Simulation summary

Task: estimate the r2SCAN+rVV10 result for initially bare Si0.5Ge0.5(100), with buckled dimers (p(2×2)), after adsorbing 0.8 HF per nm² (simulation cell with a 1.23 nm² cross-section parallel to the surface) (remark: from a provisional projection; one random arrangement of the alloy).
Answer: mean ICOHP of the intact back bonds to Ge, Si before the modification (surface Ge bonded to 1 H of the added atoms) -4.75 eV and mean ICOHP of the intact back bonds to Ge, Si after the modification (surface Ge bonded to 1 H of the added atoms) -5.12 eV